amorphous InGaZnO4 of low density (4.75 g/cm³), Zn atom (bonded to 3 O; 3.31 Å from the defect) at an O vacancy (charge +2; the missing O was bonded to 1 In and 1 Ga; nearest metals In at 2.4 Å, Ga at 2.5 Å, In at 3.0 Å, Ga at 3.3 Å and Zn at 3.3 Å); HSE06 on r²SCAN geometries (remark: such values missed their lab check; a learned potential made the glass; includes a lasting rearrangement of the glass); ⁶⁷Zn NMR quadrupolar coupling parameter C_Q: 49.1 MHz